Simulation summary

According to DD-RSH-CAM, Mo_Mg in cubic ordered Mg₀.₂₅Zn₀.₇₅Se [No. 215] (alloy with ordered site occupancies) has a nearest-neighbor Mo-Se distance (charge state +2) of 2.42 Å, a magnitude of the Mo displacement from its lattice site for defect charge +2 of 0.02 Å, a nearest-neighbor Mo-Se distance (charge state +1) of 2.50 Å, a magnitude of the Mo displacement from its lattice site for defect charge +1 of 0.17 Å, a nearest-neighbor Mo-Se distance (charge state 0) of 2.59 Å and a magnitude of the Mo displacement from its lattice site for defect charge 0 of 0.00 Å.